DFT results

rhombohedral Tb5Zn4Tl in R-3m, rhombohedral was studied in r²SCAN, where its crystal density equals 8.87 g/cm³ and its N(EF) equals 0.933 per eV per atom.